Computed values

| Crystal | Symmetry | Case | Method | Remark | Result |
|---|---|---|---|---|---|
| Li5TaSe5 | C2/m | - | LAK | doubtful | hole mass (harmonic mean over directions) 0.764 m_e |
| Na2Cr6O13 | No. 12 | - | r2SCAN meta-GGA | - | largest spin moment on one atom 2.430 μB |
| Fe2Co3Ni3 | No. 47 | - | DFT-LDA | - | volume 10.2 Å³ per atom |
| Sr2HfTiO6 | P4/mmm | - | GLLB-SC | - | electron effective mass 0.91 electron masses |
| In2CO | No. 123 | (001) biaxial strain, ε = +1% | MACE-MPA-0 (machine-learned potential) | - | energy relative to the unstrained cell 1.484 meV/atom; mean in-plane stress, positive in tension 1.686 GPa |
| Nb4C3N | Pm-3m | - | PET-MAD-S 1.6 (machine-learned potential) | - | shear modulus (Hill average) 115.0 GPa; Young's modulus (Hill average) 298.0 GPa; elastic constant C11 528.3 GPa; elastic constant C12 101.2 GPa; elastic constant C44 73.97 GPa |
| LuTlAsCl | - | nanosheet | PBE+D3(BJ) | - | calculated band gap 1.78 eV |
| Fe4PtNi3 | No. 123 | - | DFT (PBEsol) | - | lattice constant a 3.568 Å; lattice constant c 7.198 Å; density 10.77 g/cm³; mean distance to the nearest neighbour 2.493 Å; shortest distance from Ni to its first shell of neighbours 2.483 Å; longest distance from Ni to its first shell of neighbours 2.586 Å |